1. 30.1Ga2O3–49.6SnO2–20.3In2O3 glass (mol%): DFT-r2SCAN (remark: a learned potential made the glass) static relative permittivity 13.4
2. Si0.72Ca0.17Y0.11O1.021N0.503 glass: DFT-r2SCAN (remark: a learned potential made the glass) static relative permittivity 8.97